DFT-PBEsol gives PtCoW<sub>2</sub> [Pmmm, no. 47] a VRH Poisson's ratio of 0.314, a polycrystalline longitudinal sound velocity of 5.159 km/s, a S-wave velocity of the polycrystalline material of 2.687 km/s and a Debye temperature (elastic) of 371.3 K.
DFT-PBEsol predicts that Sn<sub>2</sub>Ru<sub>5</sub>Si [I4/mmm, no. 139] (remark: doubtful) has a VRH Poisson's ratio of 0.394, a polycrystalline longitudinal sound velocity of 5.151 km/s, a S-wave velocity of the polycrystalline material of 2.158 km/s and a Debye temperature (elastic) of 296.1 K.
DFT (r2SCAN) predicts that LiCs<sub>2</sub>SbCl<sub>6</sub> [Fm-3m, no. 225] has a VRH Poisson's ratio of 0.272, a polycrystalline longitudinal sound velocity of 3.420 km/s, a S-wave velocity of the polycrystalline material of 1.914 km/s and a Debye temperature (elastic) of 206.3 K.
DFT (r2SCAN) gives TlGaF6 [R-3] (on the lattice of InGaF6) (remark: doubtful: two programs disagree under PBEsol) a VRH Poisson's ratio of 0.248.
DFT (r2SCAN) gives cubic cesium trichlorostannate [Pm-3m, no. 221] a VRH Poisson's ratio of 0.312, a polycrystalline longitudinal sound velocity of 3.440 km/s, a S-wave velocity of the polycrystalline material of 1.797 km/s and a Debye temperature (elastic) of 184.0 K.
DFT (r2SCAN) gives Au<sub>5</sub>La [F-43m, no. 216] a VRH Poisson's ratio of 0.431, a polycrystalline longitudinal sound velocity of 3.072 km/s, a S-wave velocity of the polycrystalline material of 1.067 km/s and a Debye temperature (elastic) of 132.2 K.
r2SCAN+D3(BJ) predicts that cubic NO2 [Im-3] has a VRH Poisson's ratio of 0.218.
HSEsol gives Li2CaGe [Fm-3m] a VRH Poisson's ratio of 0.196, a polycrystalline longitudinal sound velocity of 5.320 km/s, a S-wave velocity of the polycrystalline material of 3.272 km/s and a Debye temperature (elastic) of 413.8 K.
DFT-PBEsol gives YbTlBr<sub>3</sub> [Pm-3m, no. 221] a VRH Poisson's ratio of 0.310.
In experiments on NbCo2 (Fd-3m), the Debye temperature is 495 K (MgCu2 type, calorimetric, extrapolated to 0 K). hybrid DFT (HSE06) predicts that C15 NbCo2 [Fd-3m] has a VRH Poisson's ratio of 0.295, a polycrystalline longitudinal sound velocity of 6.602 km/s, a S-wave velocity of the polycrystalline material of 3.558 km/s and a Debye temperature (elastic) of 512.8 K.
DFT (r2SCAN) predicts that SrCu4Sn [F-43m] has a VRH Poisson's ratio of 0.327, a polycrystalline longitudinal sound velocity of 4.143 km/s, a S-wave velocity of the polycrystalline material of 2.099 km/s and a Debye temperature (elastic) of 274.5 K.
DFT-PBEsol predicts that Pb2Ta2O7 [Fd-3m] (on the lattice of Ca2Ta2O7) has a VRH Poisson's ratio of 0.315, a polycrystalline longitudinal sound velocity of 5.777 km/s, a S-wave velocity of the polycrystalline material of 3.000 km/s and a Debye temperature (elastic) of 426.6 K.
optB88-vdW gives Cu<sub>4</sub>IrTa [F-43m, no. 216] a VRH Poisson's ratio of 0.316, a polycrystalline longitudinal sound velocity of 5.117 km/s, a S-wave velocity of the polycrystalline material of 2.653 km/s and a Debye temperature (elastic) of 377.5 K.
As measured, In3Lu (Pm-3m) has a Debye temperature of 151 K (AuCu3 type, single crystal, Bloch-Grüneisen fit to resistivity). DFT (r2SCAN) gives In<sub>3</sub>Lu [Pm-3m, no. 221] a VRH Poisson's ratio of 0.300, a polycrystalline longitudinal sound velocity of 3.314 km/s, a S-wave velocity of the polycrystalline material of 1.770 km/s and a Debye temperature (elastic) of 204.8 K.
DFT (LDA) predicts that TiSnBr<sub>6</sub> [Fm-3m, no. 225] has a VRH Poisson's ratio of 0.374.
DFT (r2SCAN) gives InCuAuHf [F-43m, no. 216] (at the lattice parameters of HfPdCuIn) a VRH Poisson's ratio of 0.389.
DFT (r2SCAN) gives ZnMo<sub>3</sub> [Pm-3n, no. 223] a VRH Poisson's ratio of 0.302, a polycrystalline longitudinal sound velocity of 6.256 km/s, a S-wave velocity of the polycrystalline material of 3.330 km/s and a Debye temperature (elastic) of 449.5 K.
hybrid DFT (HSE06) gives NbCo4Al [F-43m] a VRH Poisson's ratio of 0.331, a polycrystalline longitudinal sound velocity of 6.599 km/s, a S-wave velocity of the polycrystalline material of 3.313 km/s and a Debye temperature (elastic) of 487.2 K.
rVV10 predicts that Fe<sub>4</sub>MnV<sub>5</sub> [P4/mmm, no. 123] has a VRH Poisson's ratio of 0.342, a polycrystalline longitudinal sound velocity of 6.561 km/s, a S-wave velocity of the polycrystalline material of 3.212 km/s and a Debye temperature (elastic) of 468.6 K.
DFT-PBEsol predicts that SnMgCl<sub>6</sub> [R-3, no. 148] (remark: doubtful: two programs disagree under PBEsol) has a VRH Poisson's ratio of 0.217.
DFT-PBEsol predicts that PbCdRb<sub>2</sub>Te<sub>4</sub> [I-42m, no. 121] (remark: doubtful: two programs disagree under PBEsol) has a VRH Poisson's ratio of 0.344, a S-wave velocity of the polycrystalline material of 1.013 km/s and a Debye temperature (elastic) of 103.3 K.
DFT-PBEsol gives Pd<sub>7</sub>Rh [Fm-3m, no. 225] a VRH Poisson's ratio of 0.360, a polycrystalline longitudinal sound velocity of 4.991 km/s, a S-wave velocity of the polycrystalline material of 2.333 km/s and a Debye temperature (elastic) of 321.5 K.
hybrid DFT (HSE06) gives Ni<sub>4</sub>HfMg [F-43m, no. 216] a VRH Poisson's ratio of 0.314, a polycrystalline longitudinal sound velocity of 5.277 km/s, a S-wave velocity of the polycrystalline material of 2.750 km/s and a Debye temperature (elastic) of 389.5 K.
DFT (r2SCAN) gives ZrY<sub>3</sub>O [Pm-3m, no. 221] a VRH Poisson's ratio of 0.325.
WC gives NaCl-type sodium hydride a VRH Poisson's ratio of 0.166, a polycrystalline longitudinal sound velocity of 5.990 km/s, a S-wave velocity of the polycrystalline material of 3.790 km/s and a Debye temperature (elastic) of 516.0 K.
hybrid DFT (HSE06) predicts that Hf<sub>3</sub>MgN<sub>4</sub> [Pm-3m, no. 221] has a VRH Poisson's ratio of 0.212, a polycrystalline longitudinal sound velocity of 6.711 km/s, a S-wave velocity of the polycrystalline material of 4.058 km/s and a Debye temperature (elastic) of 595.8 K.
SG4 gives Na<sub>6</sub>PO<sub>5</sub>Br [F-43m, no. 216] a VRH Poisson's ratio of 0.328, a polycrystalline longitudinal sound velocity of 4.849 km/s, a S-wave velocity of the polycrystalline material of 2.451 km/s and a Debye temperature (elastic) of 323.5 K.
DFT-PBEsol predicts that PbPd<sub>7</sub> [Fm-3m, no. 225] (at the lattice parameters of Ag<sub>7</sub>Pb) has a VRH Poisson's ratio of 0.370, a polycrystalline longitudinal sound velocity of 3.000 km/s, a S-wave velocity of the polycrystalline material of 1.361 km/s and a Debye temperature (elastic) of 174.8 K.
hybrid DFT (HSE06) predicts that B2 IrAl [Pm-3m] has a VRH Poisson's ratio of 0.289, a polycrystalline longitudinal sound velocity of 5.581 km/s, a S-wave velocity of the polycrystalline material of 3.038 km/s and a Debye temperature (elastic) of 426.2 K.
hybrid DFT (HSE06) gives GaTi<sub>3</sub>C [Pm-3m, no. 221] a VRH Poisson's ratio of 0.232, a polycrystalline longitudinal sound velocity of 7.799 km/s, a S-wave velocity of the polycrystalline material of 4.606 km/s and a Debye temperature (elastic) of 629.3 K.
DFT (r2SCAN) predicts that ordered Ge<sub>0.875</sub>Sn<sub>0.125</sub> [P-43m, no. 215] has a VRH Poisson's ratio of 0.211, an estimated Vickers hardness (empirical correlation) of 7.068 GPa, a polycrystalline longitudinal sound velocity of 4.886 km/s, a S-wave velocity of the polycrystalline material of 2.957 km/s and a Debye temperature (elastic) of 335.9 K.
hybrid DFT (HSE06) gives silver tetracyanoborate (AgBC<sub>4</sub>N<sub>4</sub>) [P-43m, no. 215] a VRH Poisson's ratio of 0.434, a polycrystalline longitudinal sound velocity of 4.526 km/s, a S-wave velocity of the polycrystalline material of 1.541 km/s and a Debye temperature (elastic) of 194.4 K.